compound  space group  system  theory  remark  calculated band gap [eV]
HfTaSnSe6  No. 156  -  HSE06+D3(BJ)  -  0.0
LiCdPSe4  I-4  -  DFT-HSE06  -  2.8
B5P3AsSb  R3m  +1.8% shear strain between [1-100] and [0001]  DFT-r2SCAN  -  0.3
FeGaSi  No. 216  -  DFT-PBEsol  -  0.0
Ca2Cu2PAs  No. 187  under uniaxial strain of +1.6% in the [1-100] direction, other dimensions fixed  DFT-r2SCAN  doubtful: the gap is so narrow that the bands may be crossed or inverted  0.1
ordered Ti0.25Hf0.25Zr0.5  No. 65  -  HSE12s  -  0.0
Sn2TaSb3O12  No. 1  -  DFT-HSE06  -  1.5
orthorhombic KNbO3  -  -  optB88-vdW  -  2.0
YCuTl5  No. 123  -  HSEsol  -  0.0
MgIn2Se4  Fd-3m  -  DFT-PBEsol  -  0.8
In5As3O3  Pmm2  -  PBEsol+D3(BJ)  -  0.0
Pd5SnSe2  No. 139  -  optB88-vdW  -  0.0